At the r²SCAN molecular dynamics level, the recoil ejection of S from the surface of (110)-oriented copper with 8.4 × 10¹⁴ sulfur atoms/cm² added to its bare surface (one trajectory with 6.292 eV imparted along the outward normal to the topmost atom, S, held to the surface by 4 S-Cu bonds, 0.72 nm² surface cell at 0 K) shows a magnetic moment within the S's atomic spheres (at 96.49 fs) of 0.93 μB and a magnetic moment within the S's atomic spheres (at 133.91 fs) of 1.02 μB.